Calculated properties

crystal	space group	theory	remark	enthalpy of formation [eV atom⁻¹]
PtCu₂Al	Cmmm	SevenNet-l3i5 (machine-learned potential)	-	-0.3
ordered K₀.₅Li₀.₅S	P3m1	SevenNet-0+D3(BJ) (machine-learned potential)	-	-1.0
HfTi3Si8	Amm2	DFT (PBEsol)	-	-0.7
AlFe₂Si	Fm3̄m	r2SCAN meta-GGA	doubtful: it includes the strain energy of another functional's geometry	-0.2
PbSi5C6	P3m1	PET-MAD-S 1.6 (machine-learned potential)	-	0.1
CdMgSSe	P3m1	revPBE	doubtful: it includes the strain energy of another functional's geometry	-1.0
Co₂Pd₄Ge₂Si	Pm	PET-OMat-S (machine-learned potential)	-	-0.4
ordered YAl₀.₅Ga₀.₅O₃	R3	MACE-MPA-0 (machine-learned potential)	-	-3.0
Sn4S7Se	R3m	rSCAN	doubtful: it includes the strain energy of another functional's geometry	-0.5
ordered Hg₀.₅Mg₀.₅Se₀.₂₅S₀.₂₅Te₀.₅	Pmm2	PW91	-	-0.7
CaNiOS	Pmmm	DFT (PBE)	-	-1.2
Ta5CrC6	C2/m	optB88-vdW	-	-0.6